First-principles data

At the r2SCAN meta-GGA level, CaBi2ZrO6 (space group R3) shows an electric field gradient Vzz at Ca of 2.39 ×10²¹ V/m², an asymmetry parameter of the electric field gradient at Ca of 0.00, an absolute value of eQV_zz/h at the calcium nucleus of 2.36 MHz, a highest NQR transition frequency for Ca of 0.505 MHz, an electric field gradient Vzz at Zr of 7.21 ×10²¹ V/m² and an asymmetry parameter of the electric field gradient at Zr of 0.00.
According to r2SCAN meta-GGA, BaCo2P2 (space group I4/mmm) has an electric field gradient Vzz at Ba of -10.9 ×10²¹ V/m², an asymmetry parameter of the electric field gradient at Ba of 0.00, an absolute value of eQV_zz/h at the barium nucleus of 62.4 MHz, a highest NQR transition frequency for Ba of 31.2 MHz, an electric field gradient Vzz at Co of -1.80 ×10²¹ V/m² and an asymmetry parameter of the electric field gradient at Co of 0.00.